Computed values

4H-SiC (P63mc) with Mn on 1.56% of the Si sites (7.6×10²⁰ cm⁻³), periodic array of neutral dopants, site beside 4 C (quasi-cubic), at the undoped r2SCAN lattice, site symmetry 3m, no spin-orbit coupling
functional: TASK on r2SCAN geometries
remark: not checked against measurements; another form is close in energy, and other methods may prefer it
mean energy of the lowest minority-spin Mn d level in the conduction band above the valence band edge: 3.30 eV
lower band edge of the lowest minority-channel Mn d resonance in the conduction band with respect to the VBM: 3.00 eV
top of the lowest spin-minority Mn d-derived band in the CB, measured from the VBM: 3.50 eV
occupation of the lowest minority-spin Mn d level in the conduction band: 0.0 %
localisation on the Mn atom of the lowest minority-spin Mn d band in the conduction band: 71 %